At the DFT (r2SCAN) level, inverse perovskite LiBaF3 shows a density ρ of 5.29 g/cm^3, a decomposition energy ΔEd (compound minus competing phases) of -18 meV/atom and an E_coh per atom of 5.05 eV/atom. Experiment gives LiBaF3 (Pm-3m) a density of 5.237 g/cm³ (cubic, 293 K, X-ray density). At the r²SCAN+U+rVV10 level, K3Fe4Cl12 in P1 shows a ΔHf of -1.5 eV/atom. According to r²SCAN+U, Co1 Mg4 O5 in I4/m has a bulk modulus B of 172 GPa. At the DFT (r2SCAN) level, Ca2 Mo3 O8 in P63mc shows a ΔHf of -2.5 eV/atom. According to r²SCAN+U, Br1 H1 O1 V1 in I41md has a max. AM spin splitting of 0.11 eV, an average altermagnetic (AM) splitting of opposite-spin bands of 0.022 eV and an energy of the lowest non-altermagnetic order relative to the lowest altermagnetic order of 3.5 meV per magnetic atom. According to r²SCAN+U, Fe1 O8 Ta1 V2 in Cmmm has a ΔHf of -2.5 eV/atom. At the r²SCAN+U level, Al5 Li5 Ni8 O18 in Pm shows a ΔHf of -2.2 eV/atom. At the r²SCAN+rVV10 level, P1 Sc1 Se4 Th2 in C2/c shows a ΔHf of -1.9 eV/atom. According to DFT (r2SCAN), Cu1 Ni4 O8 in Cm has a net magnetization of 0.0 μB/atom. At the DFT (r2SCAN) level, Cd1 Cs1 Cu3 F12 in R-3m shows a largest site-resolved magnetic moment of 1.18 μ_B, a saturation magnetization of 0.00 T and an E(lowest non-FM order) − E(FM) of -112 meV per magnetic atom. According to DFT (r2SCAN), C6 Yb1 in P63/mmc has a bulk modulus B of 175 GPa. According to hybrid DFT (HSE06), Bi3 Hg1 Mg2 Rb3 in Cmme has a calculated minimum direct band gap of 0.29 eV. At the DFT (r2SCAN) level, Co6 Mg1 Si6 in P6/mmm shows a net magnetization of 0.0 μB/atom. According to DFT (r2SCAN), KAsS2 in Cc has a density ρ of 2.50 g/cm^3, a decomposition energy ΔEd (compound minus competing phases) of 24 meV/atom and an E_coh per atom of 3.17 eV/atom. At the hybrid DFT (HSE06) level, Rb1 S2 Sb1 in C2/c shows a calculated minimum direct band gap of 2.57 eV. According to r²SCAN+rVV10, Sr2V3O9 in P21 has a largest site-resolved magnetic moment of 0.69 μ_B, a saturation magnetization of 0.00 T and an E(lowest non-FM order) − E(FM) of -1 meV per magnetic atom. According to DFT (r2SCAN), Ni2 P2 Sc1 in I4/mmm has a density ρ of 5.77 g/cm^3, a decomposition energy ΔEd (compound minus competing phases) of 6 meV/atom, an E_coh per atom of 5.03 eV/atom and a total density of states (TDOS) at EF of 0.28 per eV per atom. According to a learned potential, on a structure that the potential relaxed and DFT didn't, Mn2V3O8 in P63mc has a volume after relaxation with a machine-learning interatomic potential instead of DFT of 10.89 Å³ per atom, a formation energy from a machine-learning potential on its own relaxed structure without DFT relaxation of -2.360 eV/atom and a MLP-predicted formation energy with respect to competing phases for a structure relaxed by the MLP only, without DFT of 50 meV/atom. According to DFT (r2SCAN), Ba1 O4 Sr1 Zr1 in C2/m has a ΔHf of -3.4 eV/atom. According to DFT (r2SCAN), Al1 Hf1 Ir1 in Pnma has a net magnetization of 0.0 μB/atom. According to DFT (r2SCAN), Hf2ZrN2 in R-3m has a V/N of 14 Å³ per atom. According to DFT (r2SCAN), La2AgGaO6 in R-3 has a net magnetization of 0.0 μB/atom. At the hybrid DFT (HSE06) level, Al1 H2 Rb1 in Cmcm shows a V/N of 22 Å³ per atom. According to DFT (r2SCAN), Al1 Fe8 Mn3 S16 in Pm has a largest site-resolved magnetic moment of 3.96 μ_B, a saturation magnetization of 0.50 T, an abs((N_↑ − N_↓)/(N_↑ + N_↓)) at EF of 10 % and an E(lowest non-FM order) − E(FM) of -316 meV per magnetic atom.